Crystal & System & Theory & Remark & net growth per cycle (GPC) of Ru at 400 °C [atoms/nm²] \\
\hline
thermal ALD of Ru on Ru(0001) from Ru(CH2CHCHCH2)(CO)3, then NH3, then H2 & doses: 10 Pa for 2 s then 100 Pa for 10 s then 100 Pa for 10 s, with 5 s purges & a mean-field microkinetic model on optB88-vdW//rev-vdW-DF2 (worse than guessing on published processes) & this model missed its lab check; the precursor already loosens a ligand as it lands; the model has no sink for the precursor's carbon, so any that stays limits growth; self-limited growth, with solid C favoured & 2.4 \\